Calculated properties

LAK on r²SCAN geometries run on a-InGaZnO4 at a low density of 5.24 g/cm³, O atom (bonded to 2 Ga and 1 Zn at 1.87 to 1.96 Å), pristine, quenched model 8 (remark: such values missed their lab check; a learned potential made the glass) finished: C_Q(¹⁷O) = 4.27 MHz